Calculated properties

r²SCAN+rVV10 run on GaSnS3 (space group P-31m), (2-1-12) surface (remark: perhaps lowered by a distortion) finished: surface energy = 0.18 J/m2